Simulation summary

compound & system & theory & remark & result \\
\hline
free-standing Hf$_{0.5}$Zr$_{0.5}$O$_2$ slab (parent phase: polar orthorhombic Pca21, orientation: (100), cation layers: 8) & bare slab with optimized in-plane lattice, c as the polar axis, Hf planes alternating with Zr planes, areas and positive/negative faces defined as cut & r2SCAN on r2SCAN+rVV10 geometries & not checked against measurements; the film left that phase as it relaxed, and what it became depends on the search & surface excess energy per unit area relative to the parent crystal, averaged over both sides 1.263 J/m^2; relative energy with the bulk monoclinic (P21/c) phase set to zero 305.8 meV per cation; vacuum level on the side the polarization points toward minus that on the opposite side 0.00 eV \\
free-standing rhombohedral (R3) HfO$_2$(111) slab with 8 cation layers & bare slab, face polarity assigned from the unrelaxed cut, indices in the 5.1 × 5.1 × 5.1 Å basis & one-shot HSE06 on r2SCAN+rVV10 orbitals and geometries & not checked against measurements; the film left that phase as it relaxed, and what it became depends on the search & surface excess energy per unit area relative to the parent crystal, averaged over both sides 0.712 J/m^2; relative energy with the bulk monoclinic (P21/c) phase set to zero 333.5 meV per cation \\